Computed values

[r2SCAN meta-GGA] Li at the Σ3 (111)[1-10] symmetric tilt grain boundary in bcc Mo, one solute atom per 0.69 nm² (remark: this method missed its lab check): segregation energy from a substitutional site in bulk Mo (negative if bound) (most stable site) = -0.58 eV